When a (100) slab of MgSr2B2O6 [C2/m] (slab thickness = 12.0 Å) is calculated with GGA-PBEsol, the ionization potential is 4.4 eV.
We ran LDA on a Sb_S center in MnS [R-3m] (1-in-14 replacement) (remark: doubtful: the moment doesn't fit the electron count, so bands are partly filled on this k-mesh) and found that its net spin moment of the cell is 0.687 μB and its largest spin moment on one atom is 3.726 μB.